triclinic Sr3NiZn2Sb4 (P-1); r2SCAN meta-GGA; volume: 28.4 Å³/atom
tetragonal Ba3Mn4Zn4As4Te5 (I-4m2); r2SCAN+rVV10; largest atomic moment: 3.98 μB; magnetisation: 0.00 T; size of the spin polarisation at Fermi level: 2 %; lead of parallel spins over the best other order: -410 meV per magnetic atom
triclinic Be4Ni3Al5O16 (P1), (10-2) facet; r2SCAN meta-GGA; surface energy: 1.89 J/m2
orthorhombic Pt2Al3Si (Pmma), (011) facet; r2SCAN meta-GGA; surface energy: 1.30 J/m2